DFT results

amorphous InGaZnO4 cooled from the melt at 270 K/ps, In atom (with a share of the trapped electrons; neighbours O at 2.05, 2.19, 2.25 and 2.27 Å; nearest metal Zn at 2.93 Å; 1.76 Å from the defect) at an O vacancy (charge 0; the missing O was bonded to 2 In and 1 Zn; nearest metals Zn at 1.7 Å, In at 1.8 Å, In at 2.3 Å, Ga at 3.2 Å and Ga at 3.2 Å) / DFT-r2SCAN (remark: such values missed their lab check, which had only other elements; a learned potential made the glass) / ¹¹⁵In quadrupolar coupling constant C_Q -270 MHz / EFG tensor asymmetry 0.70
non-crystalline In-Ga oxide of metal composition In:Ga = 1:5, In atom (bonded to 6 O at 2.06 to 2.54 Å), melt-quench model no. 1, without defects / r²SCAN with semicore states (remark: such values missed their lab check, which had only other elements; a learned potential made the glass) / ¹¹⁵In quadrupolar coupling constant C_Q -265 MHz
amorphous In-Ga-Zn-O (In:Ga:Zn = 4:1:1), In atom (bonded to 5 O at 2.08 to 2.21 Å), melt-quench model no. 2, without defects / LAK on r²SCAN geometries (remark: such values missed their lab check, which had only other elements; a learned potential made the glass; the sign means little, as η is near 1) / ¹¹⁵In quadrupolar coupling constant C_Q 188 MHz
non-crystalline In-Ga oxide of metal composition In:Ga = 2:1, In atom (bonded to 5 O; 2.75 Å from the defect) at interstitial H (charge -1; as a hydroxyl; nearest metals Ga at 2.4 Å, In at 2.7 Å, In at 2.8 Å, In at 2.8 Å and In at 3.2 Å) / LAK on r²SCAN geometries (remark: such values missed their lab check, which had only other elements; a learned potential made the glass; it may ionize in a larger cell; metals trap two of the electrons, and in HSE06 such forms are almost never as stable as charge +1) / ¹¹⁵In quadrupolar coupling constant C_Q 135 MHz
amorphous In-Ga-Zn-O (In:Ga:Zn = 1:1:4), In atom (with a share of the trapped electrons; neighbours O at 2.16, 2.24 and 2.33 Å; nearest metal Zn at 2.65 Å; 4.11 Å from the defect) at an O vacancy holding one H (charge -1; as H on metal; the missing O was bonded to 1 Ga and 3 Zn; nearest metals Ga at 1.7 Å, Zn at 2.0 Å, Zn at 2.5 Å, Zn at 2.6 Å and Zn at 3.3 Å) / DFT-r2SCAN (remark: such values missed their lab check, which had only other elements; a learned potential made the glass; it may ionize in a larger cell; metals trap two of the electrons, and in HSE06 such forms are almost never as stable as charge +1; includes a lasting rearrangement of the glass) / ¹¹⁵In quadrupolar coupling constant C_Q -365 MHz / EFG tensor asymmetry 0.13
amorphous In-Ga-Zn-O (In:Ga:Zn = 2:1:1), In atom (bonded to 5 O; 2.80 Å from the defect) at an O vacancy holding one H (charge -1; as H on metal; the missing O was bonded to 2 In and 1 Ga; nearest metals Ga at 1.5 Å, In at 1.7 Å, In at 2.3 Å, Ga at 3.8 Å and In at 3.9 Å) / LAK on r²SCAN geometries (remark: such values missed their lab check, which had only other elements; a learned potential made the glass; metals trap two of the electrons, and in HSE06 such forms are almost never as stable as charge +1) / ¹¹⁵In quadrupolar coupling constant C_Q -345 MHz
amorphous In-Ga-Zn-O (In:Ga:Zn = 2:3:1), In atom (bonded to 6 O; 3.66 Å from the defect) at an O vacancy holding one H (charge +1; as H on metal; the missing O was bonded to 1 In and 2 Ga; nearest metals Ga at 1.7 Å, In at 2.0 Å, Ga at 2.8 Å, Ga at 2.9 Å and Ga at 3.3 Å) / HSE06 on r²SCAN geometries (remark: such values missed their lab check, which had only other elements; a learned potential made the glass) / ¹¹⁵In quadrupolar coupling constant C_Q 365 MHz
amorphous In-Ga-Zn oxide (In:Ga:Zn = 5:1:6), In atom (neighbours O at 2.08, 2.13, 2.16 and 2.20 Å; H at 1.85 Å; nearest metal Zn at 2.81 Å; 1.85 Å from the defect) at interstitial H (charge -1; as H on metal; nearest metals In at 1.9 Å, Zn at 1.9 Å, Zn at 3.0 Å, In at 3.1 Å and In at 3.3 Å) / DFT-r2SCAN (remark: such values missed their lab check, which had only other elements; a learned potential made the glass; usually not the lowest form at this charge) / ¹¹⁵In quadrupolar coupling constant C_Q -181 MHz / EFG tensor asymmetry 0.47